DFT results

Formula  Space group  Case  Theory  Remark  Result
a-InGaZnO (In:Ga:Zn = 2:3:1)  -  O atom (neighbours Ga at 1.83 Å (which has 4 O), Ga at 1.86 Å (4 O), Ga at 1.92 Å (5 O)), quenched sample no. 8, free of defects  r2SCAN ΔSCF  not checked against measurements; a learned potential made the glass  O 1s chemical shift in binding energy, referenced to the average of all O sites in the defect-free film 0.43 eV
β-Si3N4  P63/m  Ge on Si's site next to interstitial H, net spin 1 μB at charge -2 and 0 μB at charge -3, in a metastable form at charge -2  DD-r2SCAN  it has rearranged away from the named sites; one charge is never the lowest (negative U); the pair isn't bound at some charges; such values missed their lab check  E_rel (q = -2, from the q = -3 geometry) 1.48 eV; Huang–Rhys factor S for relaxation in charge state -2 from the geometry of charge state -3 40; effective mode energy in charge state -2, one-dimensional -2/-3 configuration coordinate 33 meV; E_rel (q = -3, from the q = -2 geometry) 1.61 eV; Huang–Rhys factor S for relaxation in charge state -3 from the geometry of charge state -2 47; effective mode energy in charge state -3, one-dimensional -2/-3 configuration coordinate 31 meV